Simulation summary

PET-OMat, harmonic, on a structure that the potential relaxed and DFT didn't run on orthorhombic Sc4Ni2In3Si [Amm2, orthorhombic] finished: lowest Γ-point optical phonon frequency from a machine-learned potential (negative if imaginary) = 69 cm-1, MLIP highest zone-center phonon frequency without the non-analytical correction = 399 cm-1, lowest cell-doubling zone-boundary phonon frequency (MLIP, imaginary modes shown as negative) = 24 cm-1, largest imaginary phonon frequency from a machine-learning potential (given as negative, 0 if none) = 0 cm-1, highest phonon frequency from a machine-learned interatomic potential = 399 cm-1, first moment of the normalised phonon DOS from a machine-learned potential = 161 cm-1
PET-OMat, harmonic, on a structure that the potential relaxed and DFT didn't run on MgNpRuO6 [P-1] finished: lowest Γ-point optical phonon frequency from a machine-learned potential (negative if imaginary) = 55 cm-1, MLIP highest zone-center phonon frequency without the non-analytical correction = 723 cm-1, lowest cell-doubling zone-boundary phonon frequency (MLIP, imaginary modes shown as negative) = 27 cm-1, largest imaginary phonon frequency from a machine-learning potential (given as negative, 0 if none) = 0 cm-1, highest phonon frequency from a machine-learned interatomic potential = 752 cm-1, first moment of the normalised phonon DOS from a machine-learned potential = 346 cm-1
PET-OMat, harmonic, on a structure that the potential relaxed and DFT didn't run on Cu3GaO3 [P1] finished: lowest Γ-point optical phonon frequency from a machine-learned potential (negative if imaginary) = 10 cm-1, MLIP highest zone-center phonon frequency without the non-analytical correction = 716 cm-1, lowest cell-doubling zone-boundary phonon frequency (MLIP, imaginary modes shown as negative) = -45 cm-1, largest imaginary phonon frequency from a machine-learning potential (given as negative, 0 if none) = -45 cm-1, highest phonon frequency from a machine-learned interatomic potential = 716 cm-1
PET-OMat, harmonic, on a structure that the potential relaxed and DFT didn't run on orthorhombic ZnRh2O5 [Pmn21, orthorhombic] finished: lowest Γ-point optical phonon frequency from a machine-learned potential (negative if imaginary) = 16 cm-1, MLIP highest zone-center phonon frequency without the non-analytical correction = 708 cm-1, lowest cell-doubling zone-boundary phonon frequency (MLIP, imaginary modes shown as negative) = 6 cm-1, largest imaginary phonon frequency from a machine-learning potential (given as negative, 0 if none) = 0 cm-1, highest phonon frequency from a machine-learned interatomic potential = 708 cm-1, first moment of the normalised phonon DOS from a machine-learned potential = 377 cm-1
PET-OMat, harmonic, on a structure that the potential relaxed and DFT didn't run on ScWGe2 [Pbam] finished: lowest Γ-point optical phonon frequency from a machine-learned potential (negative if imaginary) = 66 cm-1, MLIP highest zone-center phonon frequency without the non-analytical correction = 265 cm-1, lowest cell-doubling zone-boundary phonon frequency (MLIP, imaginary modes shown as negative) = 43 cm-1, largest imaginary phonon frequency from a machine-learning potential (given as negative, 0 if none) = 0 cm-1, highest phonon frequency from a machine-learned interatomic potential = 266 cm-1, first moment of the normalised phonon DOS from a machine-learned potential = 165 cm-1
PET-MAD, harmonic, on a structure that the potential relaxed and DFT didn't run on PtIrBr7 [P21/c] finished: lowest Γ-point optical phonon frequency from a machine-learned potential (negative if imaginary) = 30 cm-1, MLIP highest zone-center phonon frequency without the non-analytical correction = 237 cm-1, lowest cell-doubling zone-boundary phonon frequency (MLIP, imaginary modes shown as negative) = 15 cm-1, largest imaginary phonon frequency from a machine-learning potential (given as negative, 0 if none) = 0 cm-1, highest phonon frequency from a machine-learned interatomic potential = 239 cm-1, first moment of the normalised phonon DOS from a machine-learned potential = 132 cm-1
PET-OMat, harmonic, on a structure that the potential relaxed and DFT didn't run on ZrMnAu2 [Fm-3m] finished: lowest Γ-point optical phonon frequency from a machine-learned potential (negative if imaginary) = 56 cm-1, MLIP highest zone-center phonon frequency without the non-analytical correction = 157 cm-1, lowest cell-doubling zone-boundary phonon frequency (MLIP, imaginary modes shown as negative) = -44 cm-1, largest imaginary phonon frequency from a machine-learning potential (given as negative, 0 if none) = -44 cm-1, highest phonon frequency from a machine-learned interatomic potential = 174 cm-1
PET-MAD, harmonic, on a structure that the potential relaxed and DFT didn't run on orthorhombic SrZr2NbN5 [Pnma, orthorhombic] finished: lowest Γ-point optical phonon frequency from a machine-learned potential (negative if imaginary) = 64 cm-1, MLIP highest zone-center phonon frequency without the non-analytical correction = 840 cm-1, lowest cell-doubling zone-boundary phonon frequency (MLIP, imaginary modes shown as negative) = 39 cm-1, largest imaginary phonon frequency from a machine-learning potential (given as negative, 0 if none) = 0 cm-1, highest phonon frequency from a machine-learned interatomic potential = 867 cm-1, first moment of the normalised phonon DOS from a machine-learned potential = 350 cm-1
PET-MAD, harmonic, on a structure that the potential relaxed and DFT didn't run on monoclinic Nb2Cu2B [C2/m, monoclinic] finished: lowest Γ-point optical phonon frequency from a machine-learned potential (negative if imaginary) = 19 cm-1, MLIP highest zone-center phonon frequency without the non-analytical correction = 684 cm-1, lowest cell-doubling zone-boundary phonon frequency (MLIP, imaginary modes shown as negative) = 8 cm-1, largest imaginary phonon frequency from a machine-learning potential (given as negative, 0 if none) = 0 cm-1, highest phonon frequency from a machine-learned interatomic potential = 684 cm-1, first moment of the normalised phonon DOS from a machine-learned potential = 248 cm-1
PET-MAD, harmonic, on a structure that the potential relaxed and DFT didn't run on rhombohedral Sr3SnO4 [R3m, rhombohedral] finished: lowest Γ-point optical phonon frequency from a machine-learned potential (negative if imaginary) = 93 cm-1, MLIP highest zone-center phonon frequency without the non-analytical correction = 453 cm-1, lowest cell-doubling zone-boundary phonon frequency (MLIP, imaginary modes shown as negative) = 58 cm-1, largest imaginary phonon frequency from a machine-learning potential (given as negative, 0 if none) = 0 cm-1, highest phonon frequency from a machine-learned interatomic potential = 532 cm-1, first moment of the normalised phonon DOS from a machine-learned potential = 224 cm-1
a learned potential, harmonic, on a structure that the potential relaxed and DFT didn't run on trigonal K3Na(SeS)(CO3) [P3, trigonal] finished: lowest Γ-point optical phonon frequency from a machine-learned potential (negative if imaginary) = 60 cm-1, MLIP highest zone-center phonon frequency without the non-analytical correction = 1444 cm-1, lowest cell-doubling zone-boundary phonon frequency (MLIP, imaginary modes shown as negative) = -65 cm-1, largest imaginary phonon frequency from a machine-learning potential (given as negative, 0 if none) = -65 cm-1, highest phonon frequency from a machine-learned interatomic potential = 1507 cm-1
PET-MAD, harmonic, on a structure that the potential relaxed and DFT didn't run on monoclinic In2AsN [P21, monoclinic] finished: lowest Γ-point optical phonon frequency from a machine-learned potential (negative if imaginary) = 17 cm-1, MLIP highest zone-center phonon frequency without the non-analytical correction = 581 cm-1, lowest cell-doubling zone-boundary phonon frequency (MLIP, imaginary modes shown as negative) = 8 cm-1, largest imaginary phonon frequency from a machine-learning potential (given as negative, 0 if none) = 0 cm-1, highest phonon frequency from a machine-learned interatomic potential = 601 cm-1, first moment of the normalised phonon DOS from a machine-learned potential = 232 cm-1
PET-MAD, harmonic, on a structure that the potential relaxed and DFT didn't run on orthorhombic TaRh3Ge3 [Pnma, orthorhombic] finished: lowest Γ-point optical phonon frequency from a machine-learned potential (negative if imaginary) = 26 cm-1, MLIP highest zone-center phonon frequency without the non-analytical correction = 287 cm-1, lowest cell-doubling zone-boundary phonon frequency (MLIP, imaginary modes shown as negative) = 16 cm-1, largest imaginary phonon frequency from a machine-learning potential (given as negative, 0 if none) = 0 cm-1, highest phonon frequency from a machine-learned interatomic potential = 287 cm-1, first moment of the normalised phonon DOS from a machine-learned potential = 161 cm-1
PET-OMat, harmonic, on a structure that the potential relaxed and DFT didn't run on monoclinic Ti2NbAl2 [P21/m, monoclinic] finished: lowest Γ-point optical phonon frequency from a machine-learned potential (negative if imaginary) = 18 cm-1, MLIP highest zone-center phonon frequency without the non-analytical correction = 346 cm-1, lowest cell-doubling zone-boundary phonon frequency (MLIP, imaginary modes shown as negative) = 8 cm-1, largest imaginary phonon frequency from a machine-learning potential (given as negative, 0 if none) = 0 cm-1, highest phonon frequency from a machine-learned interatomic potential = 359 cm-1, first moment of the normalised phonon DOS from a machine-learned potential = 218 cm-1
PET-OMat, harmonic, on a structure that the potential relaxed and DFT didn't run on Sc7Si3 [I4/mcm] finished: lowest Γ-point optical phonon frequency from a machine-learned potential (negative if imaginary) = -31 cm-1, MLIP highest zone-center phonon frequency without the non-analytical correction = 329 cm-1, lowest cell-doubling zone-boundary phonon frequency (MLIP, imaginary modes shown as negative) = -37 cm-1, largest imaginary phonon frequency from a machine-learning potential (given as negative, 0 if none) = -37 cm-1, highest phonon frequency from a machine-learned interatomic potential = 329 cm-1
PET-MAD, harmonic, on a structure that the potential relaxed and DFT didn't run on monoclinic MgHg3O4 [C2, monoclinic] finished: lowest Γ-point optical phonon frequency from a machine-learned potential (negative if imaginary) = 8 cm-1, MLIP highest zone-center phonon frequency without the non-analytical correction = 711 cm-1, lowest cell-doubling zone-boundary phonon frequency (MLIP, imaginary modes shown as negative) = 4 cm-1, largest imaginary phonon frequency from a machine-learning potential (given as negative, 0 if none) = 0 cm-1, highest phonon frequency from a machine-learned interatomic potential = 743 cm-1, first moment of the normalised phonon DOS from a machine-learned potential = 273 cm-1
PET-MAD, harmonic, on a structure that the potential relaxed and DFT didn't run on tetragonal LaAg3Sb2 [P4/nmm, tetragonal] finished: lowest Γ-point optical phonon frequency from a machine-learned potential (negative if imaginary) = 7 cm-1, MLIP highest zone-center phonon frequency without the non-analytical correction = 153 cm-1, lowest cell-doubling zone-boundary phonon frequency (MLIP, imaginary modes shown as negative) = 3 cm-1, largest imaginary phonon frequency from a machine-learning potential (given as negative, 0 if none) = 0 cm-1, highest phonon frequency from a machine-learned interatomic potential = 157 cm-1, first moment of the normalised phonon DOS from a machine-learned potential = 95 cm-1
PET-MAD, harmonic, on a structure that the potential relaxed and DFT didn't run on trigonal W3Sn2 [P-3m1, trigonal] finished: lowest Γ-point optical phonon frequency from a machine-learned potential (negative if imaginary) = 5 cm-1, MLIP highest zone-center phonon frequency without the non-analytical correction = 192 cm-1, lowest cell-doubling zone-boundary phonon frequency (MLIP, imaginary modes shown as negative) = 2 cm-1, largest imaginary phonon frequency from a machine-learning potential (given as negative, 0 if none) = 0 cm-1, highest phonon frequency from a machine-learned interatomic potential = 202 cm-1, first moment of the normalised phonon DOS from a machine-learned potential = 137 cm-1
a learned potential, harmonic, on a structure that the potential relaxed and DFT didn't run on monoclinic Nb6Si [C2/m, monoclinic] finished: lowest Γ-point optical phonon frequency from a machine-learned potential (negative if imaginary) = 12 cm-1, MLIP highest zone-center phonon frequency without the non-analytical correction = 434 cm-1, lowest cell-doubling zone-boundary phonon frequency (MLIP, imaginary modes shown as negative) = 5 cm-1, largest imaginary phonon frequency from a machine-learning potential (given as negative, 0 if none) = 0 cm-1, highest phonon frequency from a machine-learned interatomic potential = 434 cm-1, first moment of the normalised phonon DOS from a machine-learned potential = 195 cm-1
PET-MAD, harmonic, on a structure that the potential relaxed and DFT didn't run on NaTaWN4 [Pnma] finished: lowest Γ-point optical phonon frequency from a machine-learned potential (negative if imaginary) = 59 cm-1, MLIP highest zone-center phonon frequency without the non-analytical correction = 965 cm-1, lowest cell-doubling zone-boundary phonon frequency (MLIP, imaginary modes shown as negative) = 40 cm-1, largest imaginary phonon frequency from a machine-learning potential (given as negative, 0 if none) = 0 cm-1, highest phonon frequency from a machine-learned interatomic potential = 966 cm-1, first moment of the normalised phonon DOS from a machine-learned potential = 384 cm-1
PET-MAD, harmonic, on a structure that the potential relaxed and DFT didn't run on InAlSn [P3] finished: lowest Γ-point optical phonon frequency from a machine-learned potential (negative if imaginary) = -6 cm-1, MLIP highest zone-center phonon frequency without the non-analytical correction = 337 cm-1, lowest cell-doubling zone-boundary phonon frequency (MLIP, imaginary modes shown as negative) = -32 cm-1, largest imaginary phonon frequency from a machine-learning potential (given as negative, 0 if none) = -32 cm-1, highest phonon frequency from a machine-learned interatomic potential = 372 cm-1
PET-MAD, harmonic, on a structure that the potential relaxed and DFT didn't run on orthorhombic Mg5CBi2 [Cmcm, orthorhombic] finished: lowest Γ-point optical phonon frequency from a machine-learned potential (negative if imaginary) = 43 cm-1, MLIP highest zone-center phonon frequency without the non-analytical correction = 553 cm-1, lowest cell-doubling zone-boundary phonon frequency (MLIP, imaginary modes shown as negative) = 18 cm-1, largest imaginary phonon frequency from a machine-learning potential (given as negative, 0 if none) = 0 cm-1, highest phonon frequency from a machine-learned interatomic potential = 569 cm-1, first moment of the normalised phonon DOS from a machine-learned potential = 206 cm-1
PET-MAD, harmonic, on a structure that the potential relaxed and DFT didn't run on orthorhombic Cu2RuS3 [Pca21, orthorhombic] finished: lowest Γ-point optical phonon frequency from a machine-learned potential (negative if imaginary) = 22 cm-1, MLIP highest zone-center phonon frequency without the non-analytical correction = 399 cm-1, lowest cell-doubling zone-boundary phonon frequency (MLIP, imaginary modes shown as negative) = 9 cm-1, largest imaginary phonon frequency from a machine-learning potential (given as negative, 0 if none) = 0 cm-1, highest phonon frequency from a machine-learned interatomic potential = 399 cm-1, first moment of the normalised phonon DOS from a machine-learned potential = 221 cm-1
PET-MAD, harmonic, on a structure that the potential relaxed and DFT didn't run on monoclinic LaScC2 [C2/m, monoclinic] finished: lowest Γ-point optical phonon frequency from a machine-learned potential (negative if imaginary) = 88 cm-1, MLIP highest zone-center phonon frequency without the non-analytical correction = 1540 cm-1, lowest cell-doubling zone-boundary phonon frequency (MLIP, imaginary modes shown as negative) = 45 cm-1, largest imaginary phonon frequency from a machine-learning potential (given as negative, 0 if none) = 0 cm-1, highest phonon frequency from a machine-learned interatomic potential = 1540 cm-1, first moment of the normalised phonon DOS from a machine-learned potential = 300 cm-1